Relaxed structures from a DFT study of interstitial O near the interface of amorphous Al2O3 on bixbyite In2O3(001)

They can include metastable forms and reference structures, such as a clean host or a free molecule. Learned potentials proposed many of the starting structures, and made any amorphous part.

A periodic cell (Al44In48O139, charge -1, net moment 1 μB), relaxed in r2SCAN:
231
Lattice="10.1571 0 0 0 10.1571 0 0 0 26.5713" pbc="T T T"
O 1.302 1.238 0.227
O 6.542 4.021 0.165
O 1.986 4.561 0.245
O 3.574 9.421 0.594
In 0.084 4.963 1.017
In 2.525 7.659 1.012
In 2.669 2.691 1.133
In 7.511 7.755 1.104
In 0.162 9.878 1.135
In 5.311 0.521 1.244
In 7.884 2.733 1.198
In 5.246 5.364 1.175
O 9.232 1.259 2.202
O 4.152 3.959 2.21
O 1.112 6.406 2.175
O 6.27 9.069 2.199
O 3.935 6.716 2.335
O 8.763 4.173 2.52
O 6.709 6.303 2.5
O 9.005 8.644 2.472
O 1.612 9.118 2.495
O 3.651 1.294 2.551
O 1.358 3.579 2.648
O 6.471 1.714 2.66
In 2.605 5.173 3.292
In 7.779 0.107 3.368
In 4.871 2.646 3.745
In 9.963 2.68 3.699
In 0.406 7.747 3.679
In 5.457 7.708 3.652
In 2.628 0.132 3.977
In 7.738 5.222 4.042
O 6.4 3.662 4.835
O 9.052 6.797 4.83
O 3.967 8.694 4.763
O 8.707 1.252 4.926
O 1.317 1.687 4.854
O 3.618 4.118 4.916
O 1.688 6.321 4.885
O 6.747 9.169 4.892
O 6.276 6.423 5.248
O 4.058 1.313 5.298
O 9.164 4.023 5.284
O 1.214 9.092 5.256
In 0.12 0.485 6.239
In 2.655 2.688 6.228
In 7.74 2.685 6.234
In 5.182 4.878 6.232
In 0.122 5.57 6.225
In 2.636 7.753 6.208
In 7.707 7.766 6.224
In 5.191 9.948 6.207
O 6.298 1.351 7.201
O 1.238 4.038 7.222
O 4.069 6.424 7.209
O 9.144 9.11 7.2
O 1.686 1.277 7.604
O 6.765 4.119 7.574
O 8.7 6.356 7.573
O 3.607 9.188 7.556
O 9.081 1.724 7.678
O 3.99 3.652 7.688
O 1.307 6.804 7.665
O 6.377 8.742 7.652
In 7.719 0.162 8.409
In 2.655 5.237 8.437
In 0.47 2.701 8.77
In 5.547 2.703 8.779
In 4.828 7.787 8.754
In 9.922 7.784 8.763
In 2.656 0.165 9.108
In 7.738 5.248 9.098
O 3.991 1.739 9.943
O 9.096 3.678 9.884
O 6.389 6.832 9.854
O 1.301 8.762 9.897
O 6.77 1.286 9.957
O 1.689 4.134 10
O 3.605 6.383 9.979
O 8.696 9.22 9.954
O 6.343 4.071 10.322
O 9.167 6.444 10.348
O 4.065 9.158 10.329
O 1.231 1.37 10.373
In 5.173 0.543 11.329
In 7.769 2.724 11.282
In 0.12 4.894 11.309
In 5.23 5.623 11.29
In 2.659 7.831 11.303
In 7.706 7.803 11.288
In 0.096 10.003 11.307
In 2.654 2.693 11.351
O 4.113 4.054 12.177
O 6.261 9.149 12.241
O 1.214 6.445 12.35
O 9.165 1.389 12.382
O 6.404 1.833 12.634
O 6.785 6.383 12.627
O 8.739 4.135 12.66
O 4.009 6.897 12.697
O 9.078 8.779 12.659
O 1.667 9.209 12.666
O 1.345 3.669 12.771
O 3.603 1.333 12.857
In 7.659 0.154 13.425
In 2.713 5.292 13.393
In 4.911 2.781 13.842
In 0.395 7.762 13.813
In 9.972 2.758 13.934
In 5.492 7.772 13.941
In 7.87 5.34 14.17
In 2.534 0.103 14.283
O 3.851 4.316 14.825
O 8.921 7.005 14.901
O 6.964 8.989 14.879
O 4.138 9.091 15.01
O 1.056 1.464 15.104
O 6.715 3.611 15.068
O 8.669 1.156 15.193
O 5.784 1.294 15.181
O 2.119 6.335 15.242
O 6.099 6.185 15.277
O 9.353 4.196 15.373
O 1.093 8.958 15.435
Al 7.243 2.039 15.771
Al 7.989 8.111 15.942
Al 4.754 0.208 16.074
Al 10.128 0.219 16.103
O 3.327 1.222 16.307
Al 6.017 4.757 16.256
Al 3.087 4.993 16.295
O 1.629 3.938 16.44
Al 1.714 7.364 16.67
Al 1.897 2.151 16.766
Al 0.071 4.813 16.763
O 9.121 9.097 16.915
O 4.632 4.118 17.15
O 0.173 6.543 17.24
O 7.054 7.643 17.349
O 7.478 4.896 17.369
O 0.592 1.138 17.546
O 7.313 2.117 17.527
O 5.64 9.979 17.512
O 3.017 6.255 17.596
O 1.438 8.59 17.982
Al 9.842 8.149 18.338
Al 8.019 3.501 18.422
O 9.788 3.994 18.378
Al 7.479 6.323 18.391
O 2.409 2.845 18.516
Al 5.868 8.425 18.485
Al 4.136 3.246 18.593
Al 6.517 0.881 18.691
O 4.173 8.225 18.931
O 5.96 6.528 19.226
Al 0.718 0.737 19.284
O 4.982 1.831 19.333
Al 3.755 6.428 19.313
Al 2.572 8.781 19.303
O 8.787 6.983 19.421
Al 1.092 3.613 19.485
O 6.824 9.446 19.564
O 9.727 9.538 19.611
O 6.895 3.958 19.68
O 4.194 4.599 19.708
O 2.414 0.309 19.751
O 7.709 1.494 19.974
O 2.16 7.268 20.095
O 0.269 2.203 20.207
O 1.821 4.741 20.632
Al 5.888 5.322 20.604
Al 8.219 9.892 20.655
Al 3.944 1.021 20.756
Al 6.523 2.61 20.885
O 4.372 6.388 21.171
Al 8.508 6.846 21.24
O 3.09 2.422 21.526
Al 3.622 4.202 21.505
Al 1.553 6.332 21.452
O 5.596 1.234 21.658
Al 9.347 2.317 21.665
O 7.261 5.737 21.664
O 3.714 9.502 21.717
O 5.447 3.947 21.765
O 7.87 8.429 21.782
O 10.001 6.184 21.947
O 9.166 0.576 22.015
O 7.805 3.015 22.06
Al 4.006 7.752 22.221
O 0.246 3.417 22.587
O 2.362 7.307 22.733
O 1.469 0.952 22.983
Al 1.918 2.811 22.99
Al 6.92 4.245 23.085
O 2.837 4.44 23.089
Al 2.923 0.016 23.159
Al 10.123 0.095 23.43
Al 5.799 1.225 23.4
Al 9.967 4.998 23.381
Al 6.939 8.35 23.359
O 5.239 7.777 23.481
O 0.155 8.593 23.948
O 6.979 10.094 23.905
O 4.17 0.932 23.969
O 6.19 2.758 24.138
O 8.424 4.723 24.107
O 6.119 5.424 24.129
O 7.965 7.416 24.418
O 0.901 5.845 24.488
Al 1.778 7.632 24.498
O 2.71 9.216 24.571
O 1.664 3.031 24.748
O 9.447 1.07 24.782
Al 4.87 6.364 24.909
Al 2.448 4.792 25.076
Al 7.5 5.82 25.245
O 3.161 6.71 25.313
Al 7.88 0.371 25.412
Al 9.456 7.811 25.405
Al 3.84 0.071 25.582
O 4.244 4.546 25.572
Al 0.385 2.238 25.665
Al 5.37 3.163 25.661
O 5.437 9.488 25.923
O 6.061 6.7 26.287
O 0.908 8.017 26.261
O 8.615 9.174 26.328
O 4.264 1.861 26.393
O 7.008 1.326 26.525
O 9.493 3.318 26.519
O 8.793 6.372 26.519

A periodic cell (Al44In48O139, net moment 2 μB), relaxed in r2SCAN:
231
Lattice="10.1571 0 0 0 10.1571 0 0 0 26.5713" pbc="T T T"
O 6.701 4.152 0.07
O 1.333 1.207 0.22
O 2.127 4.565 0.194
O 3.601 9.356 0.582
In 0.165 4.95 0.993
In 2.707 2.664 1.121
In 5.239 5.366 1.147
In 2.498 7.656 1.067
In 0.165 9.882 1.145
In 7.937 2.761 1.208
In 7.55 7.739 1.153
In 5.263 0.458 1.304
O 9.228 1.269 2.172
O 4.21 3.922 2.175
O 1.12 6.387 2.178
O 6.288 9.056 2.213
O 3.936 6.692 2.339
O 8.805 4.184 2.514
O 6.706 6.279 2.499
O 9.026 8.654 2.486
O 1.616 9.113 2.497
O 3.651 1.273 2.567
O 6.486 1.711 2.596
O 1.38 3.581 2.591
In 2.631 5.156 3.305
In 7.79 0.113 3.384
In 9.99 2.69 3.7
In 0.416 7.737 3.702
In 5.468 7.686 3.674
In 4.896 2.633 3.751
In 2.634 0.122 4.008
In 7.754 5.213 4.046
O 1.332 1.693 4.843
O 6.421 3.647 4.823
O 9.057 6.793 4.829
O 3.974 8.683 4.759
O 8.729 1.261 4.908
O 3.639 4.102 4.897
O 1.699 6.315 4.878
O 6.755 9.164 4.89
O 6.292 6.41 5.248
O 4.074 1.307 5.295
O 9.183 4.021 5.276
O 1.224 9.091 5.257
In 0.13 0.486 6.247
In 2.671 2.683 6.238
In 7.757 2.685 6.243
In 5.197 4.87 6.24
In 0.131 5.566 6.238
In 2.647 7.745 6.22
In 7.718 7.762 6.236
In 5.202 9.943 6.221
O 6.312 1.35 7.195
O 1.253 4.033 7.217
O 4.08 6.419 7.204
O 9.152 9.109 7.195
O 1.696 1.274 7.596
O 6.778 4.118 7.568
O 8.709 6.351 7.57
O 3.614 9.186 7.552
O 9.094 1.722 7.67
O 4.004 3.65 7.678
O 1.313 6.801 7.661
O 6.384 8.739 7.65
In 7.727 0.161 8.416
In 2.665 5.234 8.444
In 0.478 2.702 8.776
In 5.555 2.7 8.785
In 4.834 7.786 8.762
In 9.929 7.783 8.771
In 2.661 0.164 9.112
In 7.743 5.249 9.105
O 3.993 1.742 9.939
O 9.099 3.676 9.882
O 6.395 6.831 9.852
O 1.307 8.763 9.893
O 6.775 1.287 9.955
O 1.692 4.133 9.997
O 3.61 6.385 9.977
O 8.702 9.219 9.951
O 6.345 4.072 10.318
O 9.171 6.444 10.345
O 4.069 9.16 10.327
O 1.234 1.37 10.367
In 5.173 0.546 11.332
In 7.771 2.727 11.286
In 0.121 4.895 11.312
In 5.234 5.625 11.295
In 2.66 7.834 11.306
In 7.707 7.804 11.291
In 0.098 10.007 11.31
In 2.655 2.694 11.354
O 4.112 4.058 12.177
O 6.262 9.151 12.239
O 1.214 6.45 12.345
O 9.167 1.392 12.382
O 6.402 1.836 12.634
O 6.784 6.386 12.625
O 8.739 4.141 12.66
O 4.009 6.901 12.696
O 9.076 8.782 12.658
O 1.665 9.212 12.666
O 1.345 3.672 12.771
O 3.6 1.336 12.856
In 7.659 0.159 13.425
In 2.711 5.298 13.391
In 4.908 2.788 13.841
In 0.391 7.762 13.812
In 9.968 2.764 13.935
In 5.486 7.785 13.94
In 7.868 5.348 14.17
In 2.526 0.108 14.282
O 3.857 4.338 14.828
O 8.914 7.013 14.905
O 6.955 9.002 14.88
O 4.129 9.102 15.015
O 1.051 1.468 15.106
O 6.705 3.622 15.061
O 8.661 1.166 15.196
O 5.774 1.308 15.187
O 2.098 6.341 15.239
O 6.1 6.206 15.278
O 9.344 4.2 15.377
O 1.084 8.961 15.438
Al 7.236 2.053 15.771
Al 7.974 8.116 15.94
Al 4.743 0.223 16.076
Al 10.115 0.226 16.103
Al 5.993 4.768 16.239
O 3.319 1.238 16.321
Al 3.074 5.01 16.291
O 1.622 3.949 16.446
Al 1.696 7.385 16.658
Al 1.883 2.16 16.763
Al 0.062 4.825 16.762
O 9.107 9.104 16.917
O 4.617 4.139 17.152
O 0.16 6.555 17.248
O 7.454 4.907 17.363
O 7.036 7.661 17.355
O 0.575 1.152 17.547
O 7.299 2.134 17.531
O 5.623 9.995 17.521
O 3.005 6.276 17.592
O 1.421 8.602 17.98
Al 9.826 8.151 18.332
Al 8.002 3.523 18.419
O 9.773 4.009 18.383
Al 7.45 6.33 18.383
O 2.389 2.854 18.527
Al 5.854 8.446 18.488
Al 4.116 3.259 18.583
Al 6.505 0.899 18.689
O 4.16 8.24 18.948
O 5.939 6.542 19.234
Al 0.705 0.753 19.281
O 4.973 1.857 19.335
Al 3.746 6.439 19.298
Al 2.551 8.788 19.296
O 8.759 6.974 19.427
Al 1.071 3.621 19.486
O 6.813 9.464 19.573
O 9.719 9.547 19.611
O 2.401 0.319 19.748
O 6.892 3.996 19.692
O 4.17 4.609 19.709
O 7.701 1.516 19.977
O 2.139 7.274 20.097
O 0.256 2.214 20.223
Al 5.857 5.336 20.605
Al 8.22 9.91 20.64
Al 3.917 1.03 20.738
O 1.797 4.736 20.662
Al 6.506 2.629 20.876
O 4.351 6.391 21.174
Al 8.473 6.832 21.234
Al 1.506 6.338 21.442
O 3.065 2.419 21.531
Al 3.59 4.206 21.498
O 5.576 1.239 21.638
Al 9.309 2.335 21.664
O 7.181 5.785 21.735
O 3.689 9.51 21.714
O 5.415 3.958 21.769
O 7.902 8.44 21.774
O 9.139 0.594 22.025
O 9.955 6.164 21.957
O 7.779 3.063 22.052
Al 3.967 7.767 22.177
O 0.212 3.404 22.634
O 2.331 7.305 22.723
O 1.456 0.927 23.005
Al 1.899 2.791 22.983
Al 6.83 4.271 23.09
O 2.845 4.414 23.107
Al 2.913 10.156 23.169
Al 7.006 8.379 23.331
Al 10.098 0.088 23.429
Al 5.785 1.217 23.364
Al 9.899 4.988 23.402
O 5.27 7.863 23.415
O 6.987 10.108 23.902
O 4.175 0.9 23.98
O 0.11 8.583 23.965
O 6.197 2.745 24.095
O 8.325 4.747 24.119
O 5.919 5.382 24.264
O 0.897 5.804 24.482
O 7.881 7.381 24.466
Al 1.768 7.579 24.497
O 2.735 9.158 24.57
O 1.703 2.993 24.749
O 9.443 1.071 24.795
Al 4.979 6.774 24.86
Al 2.511 4.762 24.976
O 3.251 6.608 25.208
Al 7.861 0.412 25.408
Al 7.426 5.694 25.395
Al 9.409 7.8 25.411
Al 3.852 0.04 25.582
O 4.301 4.265 25.636
Al 0.422 2.208 25.651
Al 5.616 2.929 25.753
O 5.456 9.441 25.9
O 0.917 7.952 26.241
O 6.04 6.766 26.339
O 8.59 9.211 26.346
O 6.926 1.513 26.384
O 4.301 1.771 26.435
O 9.559 3.32 26.511
O 8.791 6.362 26.547

A periodic cell (Al44In48O139, charge -2), relaxed in r2SCAN:
231
Lattice="10.1571 0 0 0 10.1571 0 0 0 26.5713" pbc="T T T"
O 4.393 2.039 0.076
O 6.69 4.215 0.068
O 1.253 1.284 0.323
O 2.011 4.617 0.266
O 3.879 9.038 0.259
In 7.324 7.936 0.927
In 0.077 5.045 0.972
In 2.514 7.705 1.037
In 5.138 0.437 1.107
In 2.69 2.724 1.102
In 7.881 2.794 1.186
In 0.107 9.979 1.23
In 5.296 5.351 1.262
O 9.168 1.347 2.232
O 1.082 6.439 2.2
O 6.179 9.148 2.244
O 4.159 3.997 2.274
O 3.911 6.727 2.389
O 8.758 4.232 2.526
O 6.719 6.408 2.476
O 8.948 8.738 2.522
O 1.619 9.137 2.464
O 3.603 1.235 2.558
O 6.431 1.742 2.563
O 1.377 3.592 2.666
In 2.584 5.197 3.301
In 7.695 0.171 3.364
In 4.859 2.611 3.709
In 9.949 2.742 3.694
In 5.428 7.74 3.651
In 0.345 7.782 3.66
In 2.593 0.146 4.001
In 7.714 5.274 4.016
O 6.374 3.679 4.814
O 9.024 6.827 4.848
O 3.937 8.713 4.791
O 8.666 1.286 4.934
O 1.277 1.711 4.868
O 3.588 4.128 4.935
O 1.652 6.346 4.899
O 6.713 9.206 4.92
O 6.252 6.443 5.246
O 1.176 9.114 5.247
O 4.036 1.337 5.311
O 9.134 4.059 5.292
In 0.078 0.513 6.227
In 2.629 2.711 6.223
In 7.71 2.716 6.222
In 5.152 4.888 6.209
In 0.097 5.596 6.223
In 2.604 7.767 6.203
In 7.677 7.793 6.221
In 5.16 9.968 6.217
O 6.271 1.373 7.211
O 1.21 4.061 7.233
O 4.048 6.438 7.213
O 9.12 9.135 7.208
O 1.658 1.295 7.609
O 6.736 4.143 7.573
O 8.675 6.385 7.582
O 3.577 9.2 7.568
O 9.05 1.752 7.685
O 3.963 3.669 7.702
O 1.285 6.825 7.679
O 6.354 8.763 7.67
In 7.697 0.185 8.408
In 2.635 5.254 8.434
In 0.449 2.719 8.767
In 5.524 2.724 8.774
In 4.804 7.798 8.752
In 9.898 7.807 8.762
In 2.633 0.183 9.108
In 7.716 5.268 9.094
O 3.973 1.755 9.949
O 9.079 3.7 9.888
O 6.368 6.848 9.861
O 1.28 8.779 9.903
O 6.751 1.306 9.963
O 1.673 4.152 10.008
O 3.585 6.396 9.986
O 8.675 9.243 9.961
O 6.326 4.088 10.326
O 4.046 9.174 10.335
O 1.212 1.39 10.38
O 9.149 6.463 10.355
In 5.158 0.558 11.325
In 7.753 2.741 11.279
In 0.106 4.913 11.31
In 5.214 5.64 11.291
In 2.642 7.845 11.304
In 7.69 7.82 11.289
In 0.081 10.018 11.309
In 2.639 2.711 11.351
O 4.101 4.069 12.187
O 6.247 9.165 12.243
O 9.15 1.405 12.383
O 1.202 6.459 12.356
O 6.392 1.85 12.635
O 6.772 6.397 12.63
O 8.727 4.149 12.662
O 3.996 6.91 12.701
O 9.065 8.794 12.664
O 1.657 9.226 12.665
O 1.337 3.687 12.779
O 3.593 1.349 12.86
In 7.645 0.172 13.425
In 2.705 5.304 13.405
In 4.904 2.791 13.846
In 0.386 7.778 13.817
In 9.961 2.77 13.933
In 5.481 7.783 13.942
In 7.861 5.351 14.174
In 2.528 0.118 14.285
O 3.866 4.338 14.84
O 8.908 7.018 14.901
O 6.952 9.003 14.875
O 4.134 9.1 15.014
O 1.049 1.485 15.1
O 6.71 3.618 15.074
O 8.662 1.169 15.192
O 5.781 1.305 15.18
O 2.114 6.345 15.237
O 6.093 6.195 15.277
O 9.354 4.213 15.369
O 1.09 8.981 15.422
Al 7.238 2.047 15.783
Al 7.975 8.124 15.937
Al 4.752 0.22 16.075
Al 10.127 0.232 16.097
O 3.32 1.23 16.284
Al 6 4.765 16.254
Al 3.096 5.007 16.31
O 1.635 3.953 16.445
Al 1.737 7.368 16.676
Al 1.904 2.164 16.771
Al 0.072 4.823 16.761
O 9.116 9.105 16.896
O 4.63 4.131 17.177
O 0.189 6.551 17.231
O 7.035 7.663 17.342
O 7.47 4.91 17.354
O 0.594 1.149 17.539
O 7.321 2.124 17.538
O 5.646 10.011 17.512
O 3.056 6.293 17.579
O 1.43 8.607 17.96
Al 9.835 8.144 18.311
Al 8.005 3.525 18.423
O 9.78 4.005 18.369
Al 7.436 6.33 18.381
O 2.42 2.856 18.516
Al 5.859 8.457 18.482
Al 4.144 3.287 18.642
Al 6.516 0.895 18.714
O 4.164 8.286 18.921
O 5.9 6.525 19.181
Al 0.708 0.727 19.276
Al 3.808 6.491 19.336
Al 2.548 8.776 19.3
O 4.983 1.855 19.358
O 8.766 6.976 19.381
Al 1.08 3.593 19.474
O 6.832 9.451 19.566
O 9.722 9.524 19.581
O 2.394 0.302 19.744
O 6.854 3.964 19.657
O 4.153 4.654 19.762
O 7.709 1.488 20
O 2.15 7.219 20.018
O 0.249 2.195 20.177
Al 5.838 5.375 20.642
O 1.801 4.675 20.655
Al 8.247 9.881 20.663
Al 3.909 0.971 20.808
Al 6.484 2.621 20.874
O 4.461 6.556 21.206
Al 8.507 6.825 21.201
Al 1.511 6.289 21.365
Al 3.586 4.115 21.544
Al 9.322 2.291 21.643
O 3.054 2.36 21.564
O 7.261 5.731 21.622
O 5.562 1.251 21.672
O 5.417 3.961 21.752
O 7.921 8.409 21.754
O 3.65 9.556 21.787
O 9.973 6.12 21.887
O 9.278 0.554 21.989
O 7.788 3.015 22.032
Al 3.956 7.815 22.37
O 0.227 3.357 22.593
O 2.317 7.156 22.643
Al 1.878 2.766 23.056
Al 6.896 4.23 23.081
O 2.857 4.326 23.135
O 1.553 0.928 23.196
Al 9.921 4.949 23.346
Al 3.041 0.055 23.363
Al 5.91 1.211 23.392
Al 7.049 8.395 23.358
Al 10.129 0.098 23.505
O 5.287 8.08 23.59
O 7.186 0.002 23.742
O 6.12 5.507 24.03
O 0.194 8.579 23.956
O 6.148 2.8 24.067
O 8.386 4.709 24.095
O 4.495 0.571 24.203
O 0.866 5.742 24.439
Al 1.772 7.449 24.415
O 2.954 8.832 24.356
O 7.994 7.425 24.456
O 9.418 1.056 24.831
O 1.623 3.013 24.807
Al 4.811 5.92 25.032
Al 2.431 4.696 25.07
O 3.178 6.466 25.112
Al 4.611 9.099 25.189
Al 7.481 5.788 25.284
Al 9.506 7.817 25.44
Al 7.713 0.265 25.481
O 4.29 4.329 25.593
Al 0.333 2.211 25.706
Al 5.586 3.009 25.759
O 6.25 9.347 25.985
O 1.014 7.808 26.16
O 6.961 1.613 26.311
O 5.907 6.657 26.271
O 8.788 9.231 26.392
O 9.506 3.371 26.538
O 8.74 6.428 26.552

A periodic cell (Al44In48O139, charge -1, net moment 1 μB), relaxed in r2SCAN:
231
Lattice="10.1571 0 0 0 10.1571 0 0 0 26.5713" pbc="T T T"
O 6.392 3.935 0.205
O 1.906 4.498 0.285
O 3.833 9.463 0.389
In 0.024 4.977 1.047
In 2.627 7.753 0.951
In 7.841 2.673 1.116
In 7.558 7.751 1.12
In 0.182 9.829 1.057
In 2.66 2.773 1.244
In 5.261 0.562 1.251
In 5.325 5.401 1.276
O 9.283 1.234 2.101
O 1.145 6.421 2.149
O 6.275 9.085 2.141
O 4.15 4.023 2.252
O 3.971 6.777 2.346
O 1.679 9.161 2.433
O 8.71 4.132 2.479
O 6.769 6.334 2.534
O 9.032 8.649 2.472
O 3.634 1.329 2.562
O 6.474 1.719 2.64
O 1.344 3.616 2.705
In 7.798 0.106 3.323
In 2.615 5.235 3.313
In 0.445 7.76 3.648
In 9.943 2.665 3.678
In 5.485 7.748 3.664
In 4.885 2.669 3.765
In 2.632 0.145 3.993
In 7.767 5.22 4.058
O 1.318 1.694 4.842
O 6.416 3.672 4.829
O 9.08 6.804 4.81
O 3.978 8.718 4.764
O 8.713 1.26 4.874
O 3.628 4.136 4.921
O 1.703 6.352 4.885
O 6.763 9.181 4.861
O 6.293 6.432 5.245
O 1.222 9.101 5.224
O 4.071 1.328 5.29
O 9.18 4.025 5.264
In 0.129 0.491 6.226
In 2.659 2.701 6.226
In 7.752 2.688 6.229
In 5.195 4.892 6.241
In 0.135 5.58 6.221
In 2.648 7.771 6.217
In 7.729 7.773 6.212
In 5.205 9.959 6.208
O 6.315 1.356 7.185
O 1.244 4.045 7.208
O 4.078 6.436 7.201
O 9.159 9.114 7.18
O 3.621 9.2 7.546
O 1.697 1.276 7.588
O 9.095 1.724 7.647
O 6.779 4.121 7.56
O 8.712 6.357 7.556
O 6.39 8.747 7.63
O 4.003 3.658 7.681
O 1.317 6.811 7.653
In 7.733 0.162 8.406
In 2.665 5.24 8.436
In 0.484 2.698 8.766
In 5.556 2.702 8.779
In 4.845 7.789 8.754
In 9.932 7.784 8.762
In 2.665 0.164 9.108
In 7.755 5.245 9.094
O 6.404 6.827 9.837
O 6.778 1.281 9.945
O 4.003 1.73 9.928
O 9.104 3.666 9.865
O 1.316 8.757 9.883
O 8.709 9.214 9.938
O 1.701 4.125 9.982
O 3.619 6.382 9.965
O 6.358 4.064 10.305
O 9.182 6.436 10.332
O 4.08 9.152 10.317
O 1.242 1.365 10.359
In 5.183 0.532 11.333
In 2.674 2.682 11.348
In 7.776 2.712 11.281
In 0.131 4.882 11.303
In 5.242 5.61 11.284
In 2.672 7.822 11.303
In 7.717 7.796 11.285
In 0.113 9.997 11.309
O 4.134 4.035 12.159
O 6.276 9.137 12.236
O 1.226 6.433 12.34
O 9.168 1.373 12.368
O 6.415 1.817 12.638
O 8.743 4.122 12.634
O 6.798 6.369 12.605
O 9.091 8.77 12.642
O 1.685 9.197 12.65
O 1.349 3.655 12.742
O 4.029 6.88 12.679
O 3.627 1.302 12.837
In 7.667 0.135 13.438
In 2.733 5.271 13.376
In 0.398 7.747 13.807
In 4.925 2.729 13.873
In 9.986 2.736 13.918
In 5.51 7.744 13.947
In 7.871 5.317 14.153
In 2.574 0.066 14.284
O 3.813 4.23 14.795
O 8.911 6.994 14.873
O 6.983 8.961 14.887
O 4.167 9.039 15.017
O 1.076 1.433 15.052
O 6.731 3.569 15.086
O 8.69 1.135 15.19
O 5.817 1.23 15.209
O 6.095 6.132 15.246
O 2.199 6.316 15.222
O 9.356 4.189 15.324
O 1.116 8.935 15.408
Al 7.263 2.001 15.793
Al 8.008 8.09 15.963
Al 4.788 0.135 16.112
Al -0.001 0.19 16.079
O 3.354 1.176 16.232
Al 6.058 4.738 16.271
Al 3.093 4.933 16.278
O 1.619 3.895 16.383
Al 1.938 2.121 16.702
Al 0.077 4.795 16.712
Al 1.752 7.311 16.659
O 9.166 9.069 16.909
O 4.652 4.078 17.099
O 0.183 6.526 17.159
O 7.49 4.883 17.39
O 7.054 7.613 17.353
O 0.644 1.123 17.494
O 7.33 2.069 17.552
O 2.903 6.13 17.623
O 5.582 9.909 17.613
O 1.538 8.541 17.963
O 9.794 3.964 18.305
Al 9.945 8.137 18.331
O 2.474 2.809 18.439
Al 8.031 3.475 18.427
Al 7.598 6.334 18.396
Al 4.202 3.217 18.569
Al 5.875 8.311 18.629
Al 6.543 0.827 18.734
O 4.159 8.01 19.022
Al 0.808 0.76 19.232
O 5.047 1.836 19.383
Al 1.13 3.618 19.351
Al 3.351 6.234 19.412
O 6.228 6.614 19.41
O 8.957 6.939 19.378
Al 2.613 8.746 19.366
O 9.83 9.569 19.539
O 4.333 4.591 19.637
O 6.919 9.421 19.583
O 2.493 0.322 19.692
O 6.951 3.925 19.715
O 7.767 1.488 20.027
O 0.325 2.228 20.147
O 2.022 7.335 20.218
O 1.936 4.88 20.262
Al 5.97 5.342 20.605
Al 8.371 9.847 20.608
Al 3.916 1.03 20.805
Al 6.49 2.585 20.912
O 4.134 6.227 21.237
Al 8.68 6.758 21.189
Al 3.684 4.306 21.423
Al 9.264 2.309 21.539
O 3.101 2.522 21.506
Al 1.731 6.219 21.639
O 5.529 1.258 21.729
O 7.393 5.678 21.687
O 8.326 8.404 21.727
O 3.612 9.569 21.747
O 5.462 3.99 21.787
O 9.232 0.594 21.989
O 10.12 6.079 21.968
O 7.751 2.958 22.117
O 5.825 8.107 22.083
Al 4.092 7.773 22.242
O 0.151 3.395 22.51
O 2.498 4.687 22.744
Al 1.839 2.883 22.832
O 2.372 7.431 22.831
O 1.512 1.014 22.999
Al 6.923 4.267 23.074
Al 7.159 8.417 23.115
Al 2.922 10.133 23.237
Al 0.018 0.116 23.398
Al 9.959 4.968 23.381
Al 5.739 1.185 23.467
O 4.739 7.802 23.927
O 6.986 10.076 23.911
O 0.103 8.612 23.973
O 8.412 4.728 24.145
O 6.084 5.459 24.126
O 4.136 0.872 24.153
O 6.129 2.748 24.169
O 7.935 7.462 24.379
Al 1.745 7.71 24.514
O 1.644 3.171 24.623
O 0.818 5.898 24.569
O 2.435 9.372 24.71
O 9.489 1.072 24.794
Al 4.765 6.332 24.959
Al 2.295 4.888 25.174
Al 7.465 5.907 25.166
Al 7.919 0.364 25.363
O 4.094 4.582 25.361
Al 9.433 7.813 25.384
O 3.024 6.756 25.546
Al 0.457 2.264 25.582
Al 5.233 3.236 25.597
Al 3.215 0.457 25.769
O 6.022 6.694 26.322
O 8.574 9.163 26.317
O 4.178 1.986 26.45
O 0.822 8.102 26.372
O 6.91 1.153 26.512
O 8.756 6.369 26.499
O 1.565 1.185 26.561
O 9.549 3.226 26.558
